First-principles data

AgCs4I3 (#123) | r2SCAN+rVV10 | density: 4.62 g/cm³ | energy above competing phases: 42 meV/atom | cohesive energy: 2.63 eV/atom
ordered Cs0.5Rb0.5Ni6In7 (#160) | r2SCAN+rVV10 | density: 7.50 g/cm³ | energy above competing phases: 12 meV/atom | cohesive energy: 3.70 eV/atom | states at Fermi level: 0.43 per eV per atom
W6BaO12 (#87) | DFT (r2SCAN) | density: 10.31 g/cm³ | energy above competing phases: 81 meV/atom | cohesive energy: 6.56 eV/atom
V3P2O8 (#53) | r2SCAN+U | density: 4.23 g/cm³ | energy above competing phases: 37 meV/atom
Th2PO2 (#164) | DFT (r2SCAN) | density: 9.19 g/cm³ | energy above competing phases: 116 meV/atom | cohesive energy: 7.29 eV/atom | states at Fermi level: 0.38 per eV per atom
Bi3Sb2S2 (R-3m) | r2SCAN+rVV10 | density: 7.59 g/cm³ | energy above competing phases: 210 meV/atom | cohesive energy: 2.78 eV/atom | states at Fermi level: 0.51 per eV per atom
HfGeSe3 (Pnma) | r2SCAN+rVV10 | density: 6.24 g/cm³ | energy above competing phases: 14 meV/atom | cohesive energy: 4.78 eV/atom
β-As2Te3 (#166) | r2SCAN+D4 | density: 6.20 g/cm³ | energy above competing phases: 19 meV/atom [measured: As2Te3 (monoclinic, C2/m): density 6.25 g/cm³]
VGd4O4Se3 (#10) | DFT (r2SCAN) | density: 7.47 g/cm³ | energy above competing phases: 21 meV/atom | cohesive energy: 6.24 eV/atom
Zr2CN (P63/mmc) | DFT (r2SCAN) | density: 6.73 g/cm³ | cohesive energy: 7.29 eV/atom | states at Fermi level: 0.288 per eV per atom
PbGeTeO6 (#149) | r2SCAN+rVV10 | density: 6.85 g/cm³ | energy above competing phases: -16 meV/atom | cohesive energy: 4.47 eV/atom
Hg2CsCl2 (#123) | r2SCAN+rVV10 | density: 5.75 g/cm³ | energy above competing phases: 190 meV/atom | cohesive energy: 2.02 eV/atom | states at Fermi level: 0.19 per eV per atom
Al4GaSc2BiO12 (#59), spin polarisation off | DFT (r2SCAN) | density: 5.74 g/cm³ | cohesive energy: 6.05 eV/atom
BiCoTeO6 (P-31c) | DFT (r2SCAN) | density: 7.32 g/cm³ | energy above competing phases: -45 meV/atom | cohesive energy: 4.20 eV/atom
PdGe64 (#166) | DFT (r2SCAN) | density: 5.34 g/cm³ | energy above competing phases: 30 meV/atom | cohesive energy: 3.87 eV/atom
Zr2MoAl3 (Cmcm) | DFT (r2SCAN) | density: 5.56 g/cm³ | energy above competing phases: 19 meV/atom | cohesive energy: 5.11 eV/atom | states at Fermi level: 0.64 per eV per atom
Nb2TaO6 (#113) | DFT (r2SCAN) | density: 7.22 g/cm³ | energy above competing phases: 25 meV/atom | cohesive energy: 7.03 eV/atom | states at Fermi level: 0.21 per eV per atom
GaTi4C2 (#166) | DFT (r2SCAN) | density: 4.58 g/cm³ | energy above competing phases: 266 meV/atom | cohesive energy: 5.83 eV/atom | states at Fermi level: 0.62 per eV per atom
GeSi11C12 (#6) | r2SCAN+rVV10 | density: 3.49 g/cm³ | energy above competing phases: 34 meV/atom | cohesive energy: 6.49 eV/atom
GaBeHgCuTe4 (#82) | DFT (r2SCAN) | density: 6.36 g/cm³ | cohesive energy: 2.81 eV/atom
WBeSi10C12 (P-42m) | DFT (r2SCAN) | density: 4.08 g/cm³ | energy above competing phases: 142 meV/atom | cohesive energy: 6.38 eV/atom
Zr7GdO15F (#1) | PBE0 | density: 6.08 g/cm³ | energy above competing phases: 39 meV/atom
GaPtRh (#62) | DFT (r2SCAN) | density: 14.26 g/cm³ | energy above competing phases: -11 meV/atom | cohesive energy: 5.20 eV/atom | states at Fermi level: 0.70 per eV per atom
SnIn4Te4 (#205) | r2SCAN+rVV10 | density: 5.93 g/cm³ | energy above competing phases: 16 meV/atom | cohesive energy: 3.05 eV/atom
Nb6Si5 (#72) | DFT (r2SCAN) | density: 6.71 g/cm³ | energy above competing phases: 52 meV/atom | cohesive energy: 6.26 eV/atom | states at Fermi level: 0.51 per eV per atom
Mo2OsSr2TlO12 (#15) | DFT (r2SCAN) | density: 5.67 g/cm³ | energy above competing phases: 23 meV/atom | cohesive energy: 5.46 eV/atom
Ti12Zn5LiO30 (#8) | DFT (r2SCAN) | density: 4.19 g/cm³ | energy above competing phases: 55 meV/atom | cohesive energy: 6.00 eV/atom
Hf2N (#164) | DFT (r2SCAN) | density: 13.25 g/cm³ | energy above competing phases: -2 meV/atom | cohesive energy: 7.20 eV/atom | states at Fermi level: 0.71 per eV per atom
Bi2Ca4Se (#227) | DFT (r2SCAN) | density: 4.02 g/cm³ | energy above competing phases: 206 meV/atom | cohesive energy: 3.42 eV/atom
AlAsO3 (P6322) | r2SCAN+rVV10 | density: 4.04 g/cm³ | energy above competing phases: 0 meV/atom | cohesive energy: 5.41 eV/atom
Pt2Nb3B7 (#164) | DFT (r2SCAN) | density: 10.19 g/cm³ | energy above competing phases: 149 meV/atom | cohesive energy: 6.68 eV/atom | states at Fermi level: 0.42 per eV per atom
Cs2TeF6 (#225) | DFT (r2SCAN) | density: 4.19 g/cm³ | cohesive energy: 3.58 eV/atom